Calculated properties

## a-InGaZnO4 obtained at a quenching rate of 270 K ps⁻¹, In atom (neighbours O at 2.07, 2.08, 2.15 and 2.17 Å; nearest metal Zn at 2.91 Å; 4.4 Å from the defect) at an O vacancy (charge +1; the missing O was bonded to 2 In and 1 Ga; nearest metals In at 2.0 Å, In at 2.1 Å, Ga at 2.3 Å, Ga at 3.5 Å and In at 3.8 Å)
LAK on r2SCAN geometries results
remark: a learned potential made the glass; this form is never the stable one in HSE06
spin-up minus spin-down s-electron count in the atomic PAW sphere: 0.006 electrons
on-site p spin magnetisation within the PAW radius: 0.002 electrons
d contribution to the atomic spin moment inside the PAW sphere: 0.000 electrons